We ran optPBE-vdW on HfSn2S2Se4 [#8] and found that its electron effective mass m* is 0.95 m_0.